First-principles data

amorphous SiO<sub>2</sub> with 4.1 OH/nm², reaction O-H* + Hf(OiPr)4 → O-Hf(OiPr)3* + iPrOH (Hf(OiPr)4 = tetraisopropoxohafnium) at a full inhibitor layer of bis(dimethylamino)dimethylsilane (bound by SiMe2(NMe2)2 + H* → SiC4H12N* + C2H7N; 2.1 per nm²), 1.45 nm² cell, gas at 10 Pa by transition-state theory on HSE06-D3(BJ)//r²SCAN+rVV10 (remark: not checked against measurements; an unconfirmed saddle; one patch of a glass that a learned potential made; the slab has a lower form; with estimated vibrations) => Arrhenius activation energy E<sub>a</sub> with the adsorbed state as initial state, T = 250 °C 0.93 eV, log k (base 10, k in s⁻¹) for the surface reaction from the adsorbed state at 250 °C 4.2, decadic logarithm of the reverse reaction rate constant, k in s⁻¹, at 250 °C 6.4, log10 of the reactive sticking probability at 250 °C -8.6